Calculated properties

At the DFT (r2SCAN) level, the tetragonal PtFe₂(1 0 3) surface [I4/mmm] shows a surface energy of 1.9 J/m².
At the DFT (r2SCAN) level, the orthorhombic TaThN₃(1 3 0) surface [Cmcm] shows an ionization potential of 3.5 eV.
According to r²SCAN+rVV10, rhombohedral Ru₃BiO₉ [R-3] has a volume of 13 Å³ per atom.
According to DFT (r2SCAN), cubic MgSeO₃·3H₂O [P2₁3] has a volume of 10 Å³ per atom.
At the DFT (LDA) level, the MAB phase AlMo₂B₂(0 1 0) surface shows a surface energy of 2.6 J/m².
At the DFT (r2SCAN) level, tetragonal Mo₂SmTlO₈ [P4/nnc] shows a volume of 15 Å³ per atom.
According to r²SCAN+rVV10, tetragonal Ag₂SrSi₂ [I4/mmm] has a bulk modulus of 82 GPa.
At the r²SCAN+rVV10 level, cubic Ga₂Os₃Sb₅ [I-43m] shows a calculated band gap of 0.5 eV.
At the hybrid DFT (HSE06) level, BeAl2SnP4 [I-4] shows a calculated least direct gap of 2.16 eV.
According to DFT (r2SCAN), orthorhombic PtNi₂ [Cmcm] has a density of 14.07 g/cm³, an energy above competing phases of 7 meV/atom, a cohesive energy of 5.09 eV/atom and a states at Fermi level of 1.10 per eV per atom.
According to r²SCAN+rVV10, the 6H-SiC(10-11) surface (remark: may be polar) has a surface energy of 3.7 J/m². Experiment gives SiC (phase not stated) a mean surface energy of 2.8 J/m² (ceramic).
According to DFT (r2SCAN), the tetragonal CdAu₆Pd(1 1 2) surface [I4/mmm] has a work function of 4.9 eV.
At the DD-r²SCANH with spin-orbit coupling level, tetragonal InBH₄ [P4₂/nmc] shows an excess of the least direct gap over the band gap by DD-r2SCANH of 0.04 eV.
At the DFT (r2SCAN) level, Ag3MgAlSiO6 [P-6c2] shows a bulk modulus of 166 GPa.
At the DFT (r2SCAN) level, interstitial Cu in Na7Bi2Nb5O21 [R-3] shows a binding energy of one added Cu atom of -0.80 eV, a volume that one added Cu atom takes up of 15.8 Å³ and a change of the cell's net moment with one Cu atom added of 1 μB.
According to DFT (r2SCAN), the orthorhombic Mo₂VSi₆(3 0 1) surface [Immm] has a work function of 5.0 eV.
At the r²SCAN+rVV10 level, the rhombohedral Ta₃CsO₆(0001) surface [R-3] (remark: may be polar) shows a surface energy of 0.7 J/m².
According to DFT (r2SCAN), triclinic Hf₇ScN₁₀ [P1] has a volume of 13 Å³ per atom.
At the DFT (r2SCAN) level, the (10-11) surface of Mo7Se8 [P31] (remark: on the second side of (10−11), with the saddle 0.43 eV below the gas) shows a barrier to splitting gaseous NH3 in r2SCAN of 0.00 eV.
At the hybrid DFT (HSE06) level, monoclinic Ti₇PdGe₁₆O₄₈ [P2] shows a calculated band gap of 3.5 eV.
According to DFT (r2SCAN), orthorhombic BaClF [Pnma] has a shear modulus of 23 GPa and a Young's modulus of 59 GPa.
At the r²SCAN, harmonic level, monoclinic OsSi₂P₄ [Pc] shows a lowest optical phonon at Γ (negative if imaginary) by r2SCAN of 112 cm⁻¹, a highest phonon at Γ without the LO shift by r2SCAN of 557 cm⁻¹, a lowest phonon among the waves that double the cell (negative if imaginary) by r2SCAN of 81 cm⁻¹, a most imaginary phonon (negative, or 0 if there is none) by r2SCAN of 0 cm⁻¹, a top of the phonon spectrum by r2SCAN of 562 cm⁻¹ and a mean phonon frequency by r2SCAN of 331 cm⁻¹.
According to hybrid DFT (HSE06), triclinic SnGdI₈O₂₃Cl [P1] has a calculated band gap of 3.9 eV.
According to DFT (r2SCAN), monoclinic LiRbO₂ [P2₁/m] has a formation energy of -1.3 eV per atom.